Computed values

the reaction hfac* + NH3* → Hhfac* + NH2* on Ir(100), Hhfac: hexafluoroacetylacetone (enol), hfac: hexafluoroacetylacetonate / rev-vdW-DF2 (remark: this method missed its lab check; a lower minimum lies just before the saddle) / activation barrier from the separately adsorbed reactants 0.90 eV
the reaction CHCCH(O)CHCCH* + O* → CHCCHCH(O)CC* + OH* on Rh(100) / r²SCAN+rVV10//rev-vdW-DF2 (remark: the same calculation in rev-vdW-DF2 missed its lab check) / activation barrier from the separately adsorbed reactants 1.60 eV